DFT results

monoclinic NaCu3Hf2O6 [C2/m]
functional: r2SCAN
magnetic moment: 0.00 μB/atom

monoclinic Cs2RbKHf2Mo2N8(101) surface [P21]
functional: r2SCAN
surface energy: 1.15 J/m2

NbV4B6 [Cmmm]
functional: r2SCAN
ratio of the second-greatest to the greatest of the three principal plasma energies: 0.90
share of sunlight that a flat surface absorbs: 42 %
transmittance of daylight through a film 10 nm thick: 23 %
plasmonic quality −ε1/ε2 at 633 nm: 0.00
reflectance at 633 nm: 53 %
contrast of the reflectance between polarisations at 633 nm: 6 points

Gd2W4O15 [P21/c]
functional: r²SCAN, with HSE06's ε∞
static dielectric constant: 8.1

tetragonal TaW2GeSi5 [P4/nmm]
functional: r2SCAN
volume: 14.0 Å³/atom

PtSe [P42/m], temperature: 300
functional: Boltzmann equation in PET-MAD, on a structure that the potential relaxed and DFT didn't
share of the lattice thermal conductivity that is tunnelling between modes at 300 K by the Boltzmann equation in a learned potential: 0.48 %
share of the heat-carrying phonons' scattering that is by four-phonon collisions at 300 K by the Boltzmann equation in a learned potential: 7.8 %
free path beyond which half of the heat is carried at 300 K by the Boltzmann equation in a learned potential: 218.3 nm
lattice thermal conductivity along a at 300 K by the Boltzmann equation in a learned potential: 22.16 W/(m K)
lattice thermal conductivity along b at 300 K by the Boltzmann equation in a learned potential: 22.16 W/(m K)
lattice thermal conductivity along c at 300 K by the Boltzmann equation in a learned potential: 18.31 W/(m K)

KAsP2O7 [P21/c]
functional: r2SCAN
theoretical band gap: 5.61 eV

AcCu2Al3 [P6/mmm]
functional: r2SCAN
resistivity at 300 K of a square wire 8 nm wide in r2SCAN: 30.6 μΩ cm